{"formula": "tantalum disulfide (TaS2)", "case": "free-standing 2D crystal", "xc": "LDA", "theoretical band-gap energy [eV]": 0.0}
{"formula": "cubic LiMnAu2", "sg": "Fm-3m", "case": "spins parallel", "xc": "BEEF-vdW", "theoretical band-gap energy [eV]": 0.0}